Relaxed structures from a DFT study of C on Al's site next to Zn on Al's site in Al2O3 (R-3c)

They can include metastable forms and reference structures, such as a clean host or a free molecule. Learned potentials proposed many of the starting structures, and made any amorphous part.

A periodic cell (Al74CO114Zn), relaxed in DD-r2SCAN (32.2% exact exchange):
190
Lattice="4.7188 10.8976 -4.2966 7.0782 -9.5354 -4.2966 -11.797 -1.3622 -4.2966" pbc="T T T"
O -0.717 -1.47 -11.835
O 1.654 0.09 -11.782
O -0.925 1.356 -11.803
Al -0.005 0.004 -10.971
Al -0.006 -2.72 -10.505
Al -2.364 1.36 -10.492
Al 2.355 1.363 -10.467
O -3.792 -4.102 -9.68
O 0.912 -4.08 -9.668
O -1.643 -2.826 -9.67
O 3.073 -2.834 -9.681
O -4.018 -1.264 -9.663
O 0.715 -1.258 -9.672
O 5.451 -1.254 -9.675
O -1.456 -0.009 -9.673
O 3.282 -0.003 -9.671
O -4.013 1.242 -9.658
O 0.715 1.245 -9.668
O 5.45 1.248 -9.675
O -1.64 2.838 -9.667
O 3.085 2.839 -9.672
O -3.804 4.086 -9.661
O 0.915 4.09 -9.664
O -1.631 5.334 -9.665
O -1.604 -5.305 -9.65
Al -4.708 -5.463 -8.827
Al 0.02 -5.427 -8.801
Al -2.37 -1.351 -8.84
Al 2.355 -1.353 -8.83
Al 7.072 -1.372 -8.835
Al -4.726 2.726 -8.838
Al 0.007 2.72 -8.828
Al 4.715 2.716 -8.831
Al -2.346 6.783 -8.807
Al -4.724 -8.188 -8.406
Al 2.357 -4.076 -8.353
Al -4.755 -0.002 -8.361
Al 9.428 -0.004 -8.354
Al -2.359 4.074 -8.356
Al -2.356 -4.075 -8.347
Al 0.009 0.006 -8.343
Al 4.705 0.003 -8.34
Al 2.361 4.068 -8.339
Al -4.704 8.172 -8.32
O 3.821 -1.404 -7.563
O -0.772 1.475 -7.564
O 4.026 4.01 -7.564
O -0.906 -9.535 -7.509
O -3.083 -8.294 -7.501
O -5.428 -6.699 -7.516
O -0.726 -6.692 -7.514
O -3.262 -5.435 -7.509
O 1.444 -5.446 -7.515
O -5.438 -4.192 -7.521
O -0.721 -4.185 -7.508
O 3.965 -4.195 -7.52
O -3.1 -2.611 -7.526
O 1.626 -2.618 -7.515
O 6.371 -2.619 -7.527
O -0.925 -1.36 -7.517
O 8.531 -1.381 -7.525
O -5.717 -1.331 -7.509
O -3.118 -0.118 -7.531
O 1.642 -0.123 -7.536
O 6.354 -0.117 -7.515
O -5.483 1.469 -7.516
O 4.005 1.48 -7.538
O 8.703 1.461 -7.51
O -3.296 2.718 -7.522
O 1.432 2.722 -7.532
O 6.171 2.724 -7.514
O -5.45 3.978 -7.514
O -0.73 3.978 -7.512
O 8.69 3.969 -7.49
O -7.806 5.558 -7.523
O -3.082 5.552 -7.52
O 1.645 5.557 -7.506
O -5.636 6.811 -7.532
O -0.901 6.806 -7.517
O -3.069 8.054 -7.512
Al -7.063 -6.821 -6.686
Al -2.367 -6.812 -6.67
Al 2.365 -6.812 -6.676
Al -4.725 -2.731 -6.688
Al -0.001 -2.712 -6.677
Al 4.722 -2.746 -6.701
Al 9.44 -2.732 -6.686
Al -2.377 1.353 -6.699
Al 7.07 1.356 -6.68
Al 0.002 5.44 -6.68
Al -4.719 5.452 -6.679
Al 4.726 5.456 -6.696
Al -2.353 9.532 -6.667
Al -7.067 1.436 -6.624
Al 2.358 1.36 -6.519
Al 2.363 -9.544 -6.204
Al -4.712 -5.454 -6.205
Al 4.736 -5.468 -6.2
Al 0 -5.444 -6.189
Al -7.04 -1.429 -6.15
Al -2.38 -1.373 -6.225
Al 2.372 -1.362 -6.233
Al 7.082 -1.377 -6.217
Al -4.711 2.736 -6.205
Al -0.009 2.708 -6.228
Al 4.718 2.73 -6.239
Al -2.358 6.811 -6.198
Al 2.367 6.814 -6.212
Al 7.09 6.796 -6.21
Al -9.405 2.79 -6.113
O 3.143 0.037 -5.479
O 0.817 1.334 -5.486
O 3.127 2.697 -5.491
O 3.072 -8.071 -5.366
O 0.918 -6.814 -5.377
O -1.636 -5.553 -5.371
O 3.081 -5.563 -5.37
O -8.701 -3.986 -5.358
O -3.987 -3.976 -5.369
O 0.727 -3.963 -5.362
O 5.452 -3.985 -5.369
O -6.152 -2.759 -5.359
O -1.445 -2.711 -5.368
O 3.285 -2.734 -5.374
O -4.021 -1.476 -5.388
O 5.459 -1.503 -5.378
O -6.388 0.111 -5.401
O -1.69 0.094 -5.405
O -8.53 1.374 -5.352
O -3.831 1.358 -5.376
O -6.355 2.625 -5.355
O -1.658 2.606 -5.372
O -4 4.2 -5.372
O 5.449 4.213 -5.378
O -1.44 5.453 -5.394
O 3.291 5.47 -5.37
O 0.741 6.684 -5.36
O 5.453 6.717 -5.376
O 3.093 8.292 -5.381
O 0.911 9.519 -5.375
O 5.577 -6.804 -5.295
O 7.868 -5.549 -5.324
O -8.671 -1.481 -5.335
O 0.739 -1.449 -5.343
O 5.601 1.359 -5.344
O 0.737 4.157 -5.329
Al -0.043 0.056 -4.651
Al 4.668 -0.054 -4.631
Al 2.435 4.043 -4.618
Al 4.695 -8.162 -4.504
Al -2.346 -4.09 -4.537
Al 2.374 -4.085 -4.544
Al -9.441 -0.01 -4.463
Al -4.73 -0.003 -4.538
Al -2.361 4.097 -4.534
Al 4.728 8.187 -4.547
Al 2.353 -6.808 -4.058
Al -4.708 -2.734 -4.056
Al 0.022 -2.709 -4.055
Al 4.73 -2.743 -4.073
Al -2.372 1.353 -4.068
Al 0.011 5.435 -4.065
Al 4.724 5.459 -4.068
Al -7.084 1.37 -4.022
O -0.734 1.11 -3.27
O 1.851 2.447 -3.257
O -0.987 4.18 -3.258
O 1.644 -5.321 -3.226
O -0.904 -4.073 -3.225
O 3.815 -4.088 -3.217
O -3.07 -2.83 -3.227
O 1.665 -2.803 -3.22
O -5.448 -1.255 -3.24
O -0.641 -1.243 -3.202
O 4.009 -1.244 -3.214
O -3.279 -0.016 -3.231
O 1.763 0.24 -3.178
O -5.443 1.247 -3.23
C 2.431 1.331 -3.23
O 3.73 1.3 -3.175
O -3.08 2.818 -3.217
O 3.796 4.082 -3.209
O 1.648 5.222 -3.203
Zn -0.028 2.723 -2.509
Al -2.345 -1.364 -2.396
Al 2.427 -1.408 -2.328
Al -0.08 0.032 -1.849
O 0.942 -1.33 -1.114
O -1.677 -0.112 -1.059
O 0.747 1.39 -0.999

A periodic cell (Al74CO114Zn, charge -1, net moment 1 μB), relaxed in DD-r2SCAN (32.2% exact exchange):
190
Lattice="4.7188 10.8976 -4.2966 7.0782 -9.5354 -4.2966 -11.797 -1.3622 -4.2966" pbc="T T T"
O -0.733 -1.474 -11.821
O 1.637 0.12 -11.822
O -0.923 1.359 -11.826
Al 0.002 -0.007 -10.981
Al 0.013 -2.719 -10.493
Al 2.354 1.347 -10.488
Al -2.363 1.364 -10.51
O -1.648 -5.343 -9.673
O -3.817 -4.085 -9.665
O 0.898 -4.13 -9.718
O -1.64 -2.837 -9.668
O 3.076 -2.849 -9.687
O -3.997 -1.254 -9.662
O 0.709 -1.241 -9.69
O 5.485 -1.239 -9.72
O -1.462 0.002 -9.667
O 3.284 0.006 -9.694
O -4.007 1.248 -9.668
O 0.69 1.284 -9.717
O 5.443 1.264 -9.67
O -1.643 2.838 -9.67
O 3.075 2.834 -9.661
O -3.804 4.089 -9.659
O 0.909 4.089 -9.665
O -1.619 5.341 -9.65
Al -4.743 -5.435 -8.828
Al -0.004 -5.45 -8.836
Al -2.353 -1.366 -8.83
Al 7.077 -1.359 -8.836
Al -4.727 2.73 -8.838
Al -0.008 2.724 -8.836
Al 4.715 2.727 -8.825
Al -2.365 6.806 -8.822
Al 2.358 -1.362 -8.654
Al -2.365 -4.092 -8.359
Al 2.351 -4.088 -8.378
Al -4.705 0.004 -8.356
Al 0.002 0.003 -8.385
Al 4.721 0.006 -8.39
Al 9.438 0 -8.358
Al -2.365 4.089 -8.356
Al -4.725 -8.169 -8.344
Al 2.349 4.085 -8.349
Al -4.721 8.17 -8.335
O 3.896 -1.349 -7.654
O 1.584 -2.691 -7.642
O 1.592 -0.03 -7.641
O -0.911 -9.526 -7.527
O -3.083 -8.273 -7.525
O -5.449 -6.69 -7.522
O -0.731 -6.707 -7.522
O 1.439 -5.464 -7.522
O -3.278 -5.45 -7.518
O -5.419 -4.183 -7.505
O -0.742 -4.209 -7.542
O 3.971 -4.175 -7.483
O -3.068 -2.612 -7.514
O 6.352 -2.605 -7.51
O -5.617 -1.355 -7.503
O -0.891 -1.358 -7.499
O 8.526 -1.363 -7.521
O -3.07 -0.111 -7.517
O 6.37 -0.104 -7.531
O 3.984 1.45 -7.495
O -5.441 1.462 -7.515
O -0.731 1.482 -7.529
O 8.713 1.469 -7.519
O -3.274 2.719 -7.521
O 1.436 2.727 -7.512
O 6.152 2.713 -7.516
O -5.439 3.964 -7.521
O -0.728 3.978 -7.515
O 3.975 3.957 -7.502
O 8.713 3.973 -7.513
O -7.813 5.555 -7.524
O -3.079 5.555 -7.518
O 1.628 5.559 -7.516
O -5.641 6.807 -7.523
O -0.909 6.808 -7.519
O -3.078 8.063 -7.527
Al 0.081 -2.74 -6.754
Al -7.086 -6.803 -6.673
Al -2.363 -6.814 -6.68
Al 2.37 -6.821 -6.682
Al -4.694 -2.713 -6.665
Al 9.439 -2.721 -6.685
Al 4.651 -2.613 -6.728
Al 2.307 1.276 -6.74
Al -7.079 1.36 -6.681
Al -2.35 1.369 -6.69
Al 7.075 1.36 -6.692
Al -0.009 5.45 -6.68
Al 4.719 5.418 -6.659
Al -4.719 5.455 -6.682
Al -2.371 9.535 -6.684
Al 7.065 6.808 -6.261
Al 2.359 -9.547 -6.208
Al -4.712 -5.444 -6.198
Al -0.011 -5.443 -6.216
Al 4.71 -5.427 -6.212
Al -7.074 -1.369 -6.175
Al -2.328 -1.356 -6.207
Al 7.072 -1.361 -6.215
Al -9.448 2.732 -6.203
Al -4.717 2.722 -6.212
Al 0.005 2.723 -6.216
Al 4.697 2.695 -6.207
Al -2.376 6.823 -6.192
Al 2.357 6.801 -6.205
O 3.076 -8.102 -5.37
O 0.902 -6.805 -5.364
O 5.633 -6.801 -5.372
O 3.129 -5.68 -5.403
O -1.647 -5.558 -5.371
O 7.782 -5.538 -5.37
O -8.721 -3.972 -5.352
O -3.975 -3.967 -5.369
O 0.602 -3.932 -5.408
O -6.149 -2.726 -5.359
O 3.152 -2.4 -5.375
O -8.711 -1.464 -5.359
O -3.979 -1.468 -5.372
O 5.445 -1.458 -5.353
O -6.354 0.109 -5.372
O -1.6 0.114 -5.37
O 5.615 1.339 -5.364
O -8.53 1.361 -5.38
O -3.794 1.353 -5.38
O 0.919 1.355 -5.358
O 3.07 2.533 -5.35
O -6.358 2.604 -5.374
O -1.627 2.617 -5.372
O -3.992 4.184 -5.37
O 0.72 4.191 -5.364
O 3.26 5.428 -5.368
O -1.449 5.453 -5.36
O 0.725 6.697 -5.366
O 5.429 6.681 -5.351
O 3.09 8.281 -5.383
O 0.925 9.529 -5.379
O 5.351 -3.919 -5.347
O -1.4 -2.657 -5.343
O 1.016 -1.388 -5.324
O 2.998 -0.082 -5.315
O 5.413 4.16 -5.342
C 2.381 -1.314 -5.126
Zn 2.364 -4.094 -4.674
Al 4.706 -8.166 -4.538
Al -2.34 -4.072 -4.538
Al -9.439 0.006 -4.519
Al -4.711 -0.002 -4.534
Al 0.009 0.034 -4.491
Al 4.761 -0.014 -4.487
Al -2.364 4.089 -4.531
Al 2.352 4.077 -4.535
Al 4.722 8.166 -4.529
Al 2.35 -6.792 -4.051
Al -7.075 1.364 -4.057
Al -2.357 1.366 -4.067
Al 4.717 5.446 -4.05
Al -0.008 5.462 -4.051
Al 0.012 -2.783 -4.014
Al -4.716 -2.728 -4.047
Al 4.741 -2.722 -3.994
Al 2.336 1.399 -4.016
O -0.927 -4.113 -3.208
O 3.85 -4.049 -3.158
O -3.073 -2.833 -3.224
O -5.438 -1.244 -3.232
O -0.696 -1.245 -3.24
O 4.027 -1.249 -3.174
O -3.26 -0.004 -3.233
O 1.445 0.048 -3.169
O -5.435 1.25 -3.23
O 3.991 1.24 -3.231
O -0.726 1.264 -3.213
O -3.074 2.831 -3.249
O 1.617 2.852 -3.209
O -0.923 4.105 -3.208
O 3.793 4.076 -3.223
O 1.63 5.342 -3.221
O 1.616 -5.404 -3.143
O 1.572 -2.799 -3.117
Al -2.346 -1.361 -2.392
Al -0.02 2.739 -2.367
Al 2.352 -1.361 -2.348
Al 0.005 0.012 -1.879
O -1.637 -0.107 -1.08
O 0.719 1.492 -1.062
O 0.905 -1.338 -1.039

A periodic cell (Al74CO114Zn, charge +1, net moment 1 μB), relaxed in r2SCAN:
190
Lattice="4.7594 10.9914 -4.332 7.1392 -9.6175 -4.332 -11.8986 -1.3739 -4.332" pbc="T T T"
O -0.722 -1.476 -11.935
O 1.656 0.11 -11.903
O -0.932 1.37 -11.905
Al -0.006 -0.002 -11.063
Al -0.005 -2.745 -10.588
Al -2.389 1.373 -10.574
Al 2.379 1.373 -10.551
O 3.102 -2.862 -9.755
O 0.721 -1.264 -9.757
O 5.5 -1.265 -9.754
O -1.469 -0.005 -9.754
O 3.308 -0.008 -9.759
O 0.722 1.263 -9.751
O 5.5 1.257 -9.764
O -1.656 2.863 -9.761
O 3.108 2.868 -9.752
O 0.923 4.128 -9.75
O -1.646 5.382 -9.754
O -1.629 -5.347 -9.714
O -3.831 -4.129 -9.746
O 0.922 -4.115 -9.744
O -1.658 -2.844 -9.747
O -4.055 -1.27 -9.74
O -4.051 1.257 -9.742
O -3.834 4.121 -9.748
Al -4.746 -5.511 -8.916
Al 0.017 -5.471 -8.875
Al -2.392 -1.363 -8.91
Al 2.375 -1.371 -8.915
Al 7.14 -1.39 -8.912
Al 4.752 2.726 -8.923
Al -4.773 2.756 -8.907
Al -0.002 2.752 -8.91
Al -2.364 6.841 -8.878
Al -4.762 -8.257 -8.386
Al -2.376 -4.11 -8.414
Al 2.387 -4.117 -8.422
Al -4.795 0.005 -8.421
Al -0.002 0.006 -8.42
Al 4.756 -0.006 -8.419
Al 9.514 -0.004 -8.423
Al -2.387 4.112 -8.428
Al 2.377 4.118 -8.409
Al -4.743 8.247 -8.386
O -0.919 -9.613 -7.568
O -3.111 -8.356 -7.567
O -5.48 -6.758 -7.592
O -0.727 -6.743 -7.563
O -3.299 -5.5 -7.591
O 1.462 -5.487 -7.569
O -5.484 -4.228 -7.583
O -0.729 -4.218 -7.565
O 4.041 -4.25 -7.581
O 6.425 -2.654 -7.585
O -3.123 -2.63 -7.585
O 1.648 -2.642 -7.577
O -0.931 -1.364 -7.576
O 3.853 -1.415 -7.624
O 8.603 -1.38 -7.585
O -5.777 -1.334 -7.572
O -3.14 -0.115 -7.587
O 1.651 -0.13 -7.612
O 6.411 -0.122 -7.576
O -5.532 1.48 -7.573
O -0.776 1.49 -7.628
O 4.047 1.486 -7.626
O 8.786 1.479 -7.575
O -3.327 2.743 -7.588
O 6.237 2.741 -7.583
O 1.458 2.751 -7.586
O -5.496 4.013 -7.576
O -0.744 4.011 -7.599
O 4.04 4.028 -7.581
O 8.782 4.011 -7.58
O -7.869 5.619 -7.579
O -3.109 5.602 -7.583
O 1.665 5.612 -7.567
O -5.679 6.88 -7.588
O -0.91 6.863 -7.574
O -3.095 8.129 -7.576
Al 4.771 -2.762 -6.759
Al -2.403 1.371 -6.758
Al -7.132 -6.872 -6.74
Al -2.378 -6.862 -6.725
Al 2.378 -6.872 -6.737
Al -4.76 -2.75 -6.745
Al -0.001 -2.733 -6.739
Al 9.523 -2.738 -6.738
Al 2.355 1.333 -6.656
Al 7.149 1.356 -6.741
Al -7.127 1.459 -6.662
Al -4.762 5.499 -6.74
Al 0 5.482 -6.737
Al 4.771 5.535 -6.741
Al -2.37 9.615 -6.73
Al 2.386 -9.623 -6.257
Al -4.752 -5.491 -6.254
Al 4.749 -5.498 -6.258
Al -2.393 -1.371 -6.266
Al 2.391 -1.384 -6.287
Al 7.145 -1.389 -6.267
Al -0.028 2.729 -6.287
Al -4.756 2.762 -6.252
Al 4.823 2.751 -6.32
Al 2.39 6.892 -6.264
Al 7.159 6.865 -6.255
Al 0.004 -5.481 -6.236
Al -7.096 -1.446 -6.188
Al -9.46 2.826 -6.215
Al -2.378 6.868 -6.241
O 3.179 0.056 -5.546
O 0.84 1.361 -5.537
O 3.193 2.607 -5.545
O 3.103 -8.132 -5.417
O 0.92 -6.869 -5.408
O 5.673 -6.878 -5.402
O 7.895 -5.652 -5.448
O -1.646 -5.599 -5.408
O 3.108 -5.607 -5.413
O -8.767 -4.006 -5.406
O -4.014 -4.007 -5.416
O 0.739 -3.985 -5.411
O 5.502 -4.029 -5.419
O -6.2 -2.784 -5.402
O 3.319 -2.755 -5.421
O -1.45 -2.717 -5.411
O -8.756 -1.477 -5.392
O -4.053 -1.483 -5.433
O 5.505 -1.517 -5.422
O 0.755 -1.444 -5.388
O -6.453 0.111 -5.449
O -1.687 0.114 -5.424
O -8.61 1.399 -5.376
O -3.865 1.37 -5.42
O 5.645 1.372 -5.386
O -6.398 2.645 -5.375
O -1.685 2.624 -5.426
O -4.033 4.236 -5.412
O 0.619 4.212 -5.422
O 5.493 4.242 -5.42
O -1.472 5.501 -5.405
O 3.392 5.614 -5.444
O 0.75 6.744 -5.405
O 5.533 6.793 -5.416
O 3.128 8.39 -5.436
O 0.921 9.608 -5.42
Al 4.713 -0.057 -4.671
Al -0.018 0.082 -4.68
Zn 2.409 4.114 -4.724
Al -2.356 -4.112 -4.575
Al 2.389 -4.113 -4.579
Al -4.773 0 -4.581
Al -2.378 4.116 -4.583
Al 4.774 8.25 -4.582
Al 4.732 -8.237 -4.548
Al -9.516 0.005 -4.508
Al 2.373 -6.86 -4.092
Al -4.746 -2.758 -4.086
Al 4.773 -2.762 -4.102
Al 0.026 -2.708 -4.095
Al -2.396 1.376 -4.104
Al 0.017 5.466 -4.09
Al 4.745 5.497 -4.089
Al -7.148 1.39 -4.045
O 1.658 -5.363 -3.254
O -0.901 -4.08 -3.272
O -3.093 -2.843 -3.256
O 1.68 -2.814 -3.252
O -5.49 -1.263 -3.271
O -3.297 -0.003 -3.256
O -5.49 1.257 -3.253
O 3.847 -4.115 -3.247
O -0.643 -1.192 -3.241
O 4.038 -1.234 -3.248
O 1.727 0.235 -3.209
O -0.706 1.25 -3.247
C 2.374 1.364 -3.214
O 3.676 1.367 -3.218
O 1.734 2.471 -3.15
O -3.108 2.85 -3.244
O -0.903 4.083 -3.242
O 3.86 4.143 -3.164
O 1.628 5.337 -3.178
Al -2.374 -1.365 -2.416
Al 2.449 -1.416 -2.351
Al -0.068 2.714 -2.346
Al -0.078 0.002 -1.859
O 0.953 -1.335 -1.12
O -1.687 -0.098 -1.072
O 0.712 1.45 -1.046

A periodic cell (Al74CO114Zn, charge -1, net moment 1 μB), relaxed in r2SCAN:
190
Lattice="4.7594 10.9914 -4.332 7.1392 -9.6175 -4.332 -11.8986 -1.3739 -4.332" pbc="T T T"
O -0.739 -1.487 -11.919
O 1.652 0.121 -11.919
O -0.932 1.371 -11.923
Al 0.003 -0.007 -11.074
Al 0.013 -2.742 -10.577
Al -2.384 1.375 -10.594
Al 2.374 1.358 -10.572
O -1.662 -5.389 -9.752
O 0.906 -4.166 -9.799
O 3.103 -2.873 -9.766
O 0.715 -1.252 -9.769
O 5.532 -1.25 -9.801
O 3.312 0.007 -9.773
O 0.696 1.296 -9.798
O -3.849 -4.12 -9.744
O -1.654 -2.861 -9.747
O -4.031 -1.265 -9.742
O -1.475 0.002 -9.747
O -4.042 1.258 -9.748
O 5.49 1.275 -9.75
O -1.657 2.862 -9.75
O 3.102 2.858 -9.74
O -3.837 4.124 -9.739
O 0.917 4.124 -9.744
O -1.633 5.386 -9.73
Al -4.782 -5.482 -8.902
Al -0.004 -5.497 -8.912
Al -2.374 -1.377 -8.904
Al 7.138 -1.37 -8.912
Al -0.008 2.747 -8.911
Al -4.768 2.754 -8.913
Al 4.756 2.751 -8.9
Al -2.386 6.864 -8.897
Al 2.378 -1.373 -8.726
Al 0.003 0.003 -8.452
Al 4.761 0.006 -8.457
Al -4.765 -8.24 -8.411
Al -2.384 -4.127 -8.425
Al 2.371 -4.123 -8.445
Al -4.745 0.004 -8.423
Al 9.519 0 -8.425
Al -2.386 4.124 -8.422
Al 2.369 4.119 -8.416
Al -4.762 8.24 -8.404
O 1.599 -2.713 -7.706
O 3.929 -1.36 -7.718
O 1.605 -0.031 -7.705
O -0.918 -9.608 -7.59
O -3.109 -8.344 -7.587
O -0.737 -6.765 -7.583
O -5.495 -6.748 -7.583
O -3.306 -5.497 -7.579
O 1.451 -5.51 -7.583
O -5.465 -4.22 -7.566
O -0.747 -4.246 -7.605
O -3.094 -2.635 -7.575
O 6.408 -2.627 -7.572
O -5.664 -1.367 -7.566
O -0.898 -1.37 -7.56
O 8.6 -1.375 -7.583
O -3.095 -0.112 -7.579
O 6.424 -0.105 -7.593
O -5.488 1.474 -7.576
O -0.737 1.494 -7.591
O 4.017 1.462 -7.555
O 8.788 1.482 -7.581
O -3.302 2.742 -7.583
O 6.204 2.737 -7.578
O 1.448 2.75 -7.574
O -5.485 3.998 -7.583
O -0.735 4.012 -7.577
O 4.009 3.99 -7.564
O 8.787 4.007 -7.575
O -7.881 5.603 -7.586
O -3.106 5.603 -7.58
O 1.642 5.607 -7.578
O -5.69 6.866 -7.585
O -0.917 6.866 -7.582
O -3.104 8.132 -7.589
O 4.005 -4.209 -7.543
Al 0.084 -2.764 -6.814
Al 4.692 -2.634 -6.787
Al 2.325 1.286 -6.798
Al -7.147 -6.863 -6.729
Al -2.383 -6.873 -6.737
Al 2.39 -6.879 -6.739
Al -4.733 -2.736 -6.722
Al 9.52 -2.744 -6.742
Al -7.14 1.371 -6.738
Al -2.37 1.38 -6.747
Al 7.136 1.371 -6.749
Al -4.759 5.502 -6.739
Al -0.009 5.497 -6.738
Al 4.758 5.464 -6.715
Al -2.391 9.617 -6.741
Al 2.38 -9.628 -6.257
Al -0.011 -5.49 -6.265
Al 4.75 -5.472 -6.26
Al -2.347 -1.368 -6.255
Al 7.133 -1.373 -6.264
Al -4.757 2.745 -6.261
Al 0.005 2.747 -6.266
Al 4.736 2.717 -6.255
Al -9.53 2.755 -6.252
Al 2.377 6.859 -6.254
Al 7.125 6.867 -6.313
Al -4.752 -5.492 -6.246
Al -7.134 -1.381 -6.223
Al -2.397 6.882 -6.24
O 0.607 -3.965 -5.453
O 3.103 -8.171 -5.415
O 0.91 -6.863 -5.408
O 5.681 -6.858 -5.416
O 3.156 -5.729 -5.447
O -1.661 -5.606 -5.415
O 7.849 -5.586 -5.415
O -8.796 -4.006 -5.398
O -4.009 -4.002 -5.413
O 5.398 -3.952 -5.39
O -6.201 -2.749 -5.402
O -1.412 -2.682 -5.387
O 3.175 -2.421 -5.423
O -8.787 -1.477 -5.404
O -4.013 -1.481 -5.416
O 5.491 -1.472 -5.398
O 1.021 -1.399 -5.37
O 3.025 -0.08 -5.359
O -6.408 0.11 -5.417
O -1.613 0.115 -5.414
O 5.663 1.35 -5.408
O -8.603 1.372 -5.424
O -3.827 1.364 -5.424
O 0.927 1.368 -5.402
O -6.413 2.627 -5.418
O -1.641 2.639 -5.416
O 3.096 2.555 -5.393
O -4.026 4.22 -5.414
O 0.725 4.227 -5.409
O 5.459 4.195 -5.385
O -1.461 5.5 -5.404
O 3.287 5.475 -5.412
O 5.476 6.738 -5.394
O 0.731 6.755 -5.411
O 3.116 8.353 -5.427
O 0.934 9.611 -5.423
C 2.401 -1.327 -5.16
Zn 2.383 -4.131 -4.719
Al 4.746 -8.236 -4.577
Al -2.36 -4.107 -4.577
Al -9.52 0.006 -4.558
Al -4.752 -0.002 -4.574
Al -2.384 4.123 -4.571
Al 2.372 4.112 -4.574
Al 4.763 8.236 -4.568
Al 0.008 0.037 -4.528
Al 4.803 -0.016 -4.525
Al 2.369 -6.849 -4.081
Al -4.757 -2.751 -4.078
Al -7.136 1.376 -4.088
Al -2.378 1.379 -4.098
Al -0.008 5.51 -4.082
Al 4.758 5.493 -4.081
Al 0.012 -2.809 -4.044
Al 4.783 -2.749 -4.024
Al 2.356 1.412 -4.047
O -3.1 -2.858 -3.251
O -5.484 -1.254 -3.258
O -0.702 -1.256 -3.267
O -3.289 -0.003 -3.26
O 4.026 1.25 -3.258
O -5.482 1.261 -3.256
O -3.101 2.857 -3.276
O 1.629 -5.451 -3.167
O -0.935 -4.149 -3.234
O 3.883 -4.086 -3.184
O 4.065 -1.261 -3.199
O 1.456 0.051 -3.193
O -0.733 1.276 -3.239
O 1.63 2.877 -3.235
O -0.932 4.142 -3.234
O 3.826 4.111 -3.249
O 1.644 5.388 -3.248
O 1.584 -2.825 -3.14
Al -2.366 -1.373 -2.414
Al 2.373 -1.373 -2.373
Al -0.021 2.764 -2.388
Al 0.005 0.012 -1.891
O -1.651 -0.108 -1.089
O 0.725 1.505 -1.07
O 0.913 -1.35 -1.048
